First-principles data

monoclinic CsK$_{2}$Au$_{3}$C$_{6}$ (space group C2/m) / r²SCAN+rVV10 (remark: doubtful: it includes the strain energy of another functional's geometry) / ΔH$_{mix}$ relative to CsAuC$_{2}$ (P4/mmm) and KAuC$_{2}$ (P4/mmm): 15.99 meV atom⁻¹